polar orthorhombic ZrO2 with both Si substitution (3.12% of cation sites) and uncompensated O-site vacancies (3.12% of O sites), stress-free, one quasi-random Zr31SiO62 cell by r²SCAN+rVV10 => Si effective coordination number 5.5, mean bond distance of Si to its bonded neighbours 1.810 Å, Zr effective coordination number 6.4, mean bond distance of Zr to its bonded neighbours 2.141 Å, O effective coordination number 3.3, mean bond distance of O to its bonded neighbours 2.118 Å
polar orthorhombic (Pca21) ZrO2 with Si on 6.25% of the cation sites, clamped to the polar phase's (001) plane at -1% biaxial strain, in its own lowest orientation, one quasi-random Zr30Si2O64 cell by r²SCAN+rVV10 => Si effective coordination number 4.9, mean bond distance of Si to its bonded neighbours 1.733 Å, Zr effective coordination number 6.5, mean bond distance of Zr to its bonded neighbours 2.127 Å, O effective coordination number 3.1, mean bond distance of O to its bonded neighbours 2.079 Å